First-principles data

When MgZrRuCu (P4mm) is calculated with HSE06 (remark: doubtful), the electronic DOS in a window of about ±0.2 eV centered on the Fermi energy is 0.501 states/eV per atom and the ⟨vF⟩ is 4.332 10⁵ m/s.

We ran HISS on tetragonal Ti3B2 (P4/mbm, no. 127) and found that its electronic DOS in a window of about ±0.2 eV centered on the Fermi energy is 0.773 states/eV per atom.

We ran HISS on tetragonal CaFe2Al3 (P4/mmm, no. 123) (fixed CaRu2Al3 cell) and found that its electronic DOS in a window of about ±0.2 eV centered on the Fermi energy is 0.202 states/eV per atom, its spin polarization near EF is -6.72 % and its maximum atom-resolved spin moment is 2.793 Bohr magnetons.

When cubic TiAuZn2 (Fm-3m, no. 225) is calculated with r2SCAN, the electronic DOS in a window of about ±0.2 eV centered on the Fermi energy is 0.720 states/eV per atom, the ⟨vF⟩ is 2.858 10⁵ m/s, the unscreened plasma energy averaged over polarisation directions is 3.797 eV and the orientationally averaged ρλ figure of merit is 12.10 10⁻¹⁶ Ω m².

We ran PBEsol on trigonal Mg2Y2LuIn (P-3m1, no. 164) (biaxially strained by +1.5% in the (0001) plane) and found that its electronic DOS in a window of about ±0.2 eV centered on the Fermi energy is 0.840 states/eV per atom, its E(ε) − E(0) is 4.855 meV atom⁻¹ and its ⟨σ∥⟩ (tension positive) is 1.973 GPa.

We ran OFR2 on CoPdZn2N (P4/mmm) and found that its electronic DOS in a window of about ±0.2 eV centered on the Fermi energy is 0.544 states/eV per atom.

When rhombohedral TiNbC (R3m, no. 160) is calculated with LDA, the electronic DOS in a window of about ±0.2 eV centered on the Fermi energy is 0.725 states/eV per atom and the ⟨vF⟩ is 3.358 10⁵ m/s.

When Sn5Ge2Si3 (R3m) is calculated with LDA, the electronic DOS in a window of about ±0.2 eV centered on the Fermi energy is 0.184 states/eV per atom.